Simulation summary

## Fe₃Ga₂Si₃ in No. 2
r2SCAN results
ΔH_f: -0.15 eV atom⁻¹

## Y₂O₃ (yttrium oxide) in No. 167
HSE06 results
ΔH_f: -3.67 eV atom⁻¹
lab value: Y2O3 (Ia-3): formation enthalpy = -3.82 eV/atom (298 K)

## InAsSe3 in Cm
r2SCAN+rVV10 results
ΔH_f: -0.39 eV atom⁻¹

## Os₃Sc₁₃Te₈ in No. 118
r2SCAN+rVV10 results
ΔH_f: -1.09 eV atom⁻¹

## LiO₃Sc₂ in No. 12
r2SCAN results
ΔH_f: -3.15 eV atom⁻¹

## C₂MnO₆Sr in No. 155
r2SCAN+U results
ΔH_f: -2.17 eV atom⁻¹

## Be₄Mn in No. 166
r2SCAN results
ΔH_f: -0.01 eV atom⁻¹

## Zn4GeTe5 in P3m1
r2SCAN+rVV10 results
ΔH_f: -0.41 eV atom⁻¹

## HgF₂ (mercuric fluoride) in No. 136
r2SCAN results
ΔH_f: -1.56 eV atom⁻¹
lab value: HgF2 (Fm-3m): formation enthalpy = -405 kJ/mol (298 K)

## alpha-zinc metaphosphate
HSE06 results
ΔH_f: -2.15 eV atom⁻¹
lab value: ZnP2O6 (phase not stated): formation enthalpy = -497.9 kcal/mol (single crystal, 298.15 K)

## CsPt9AgGeAs2 in Amm2
r2SCAN results
ΔH_f: -0.32 eV atom⁻¹

## AgScSeTe in No. 156
r2SCAN+rVV10 results
ΔH_f: -1.09 eV atom⁻¹

## BaLiO in No. 129
r2SCAN results
ΔH_f: -1.84 eV atom⁻¹

## MnOsAl3 in I4mm
r2SCAN results
ΔH_f: -0.39 eV atom⁻¹

## Ge₃Mo₂Te in No. 8
HSE06 results
ΔH_f: -0.04 eV atom⁻¹

## Ga₂O₉Tb₄ in No. 14
r2SCAN results
ΔH_f: -3.29 eV atom⁻¹